Calculated properties

Task: estimate the HSE06//r2SCAN+rVV10 result for NH2/H-terminated AlN(10-10) (NH2 on every top Al, H on every top N) with 1.1 NH2 nm⁻² exchanged for Br (0.93 nm² cell).
Answer: valence band maximum of the slab's upper half relative to vacuum -6.26 eV and lowest unoccupied state in the upper half of the slab, referenced to the vacuum level -1.16 eV

Task: estimate the r2SCAN+rVV10 result for the clean GaAs(110) surface after uptake of 1.5 H atoms/nm² (1.35 nm² cell) (remark: this method missed its lab check on level shifts).
Answer: valence band maximum of the slab's upper half relative to vacuum -5.14 eV and lowest unoccupied state in the upper half of the slab, referenced to the vacuum level -3.99 eV

Q: What does r2SCAN+rVV10 give for OH-terminated Si(111) (one OH per top Si) with 7.8 OH per nm² replaced by F (1.15 nm² cell) (remark: this method missed its lab check on level shifts)?
A: The valence band maximum of the slab's upper half relative to vacuum is -6.68 eV and the lowest unoccupied state in the upper half of the slab, referenced to the vacuum level is -5.52 eV.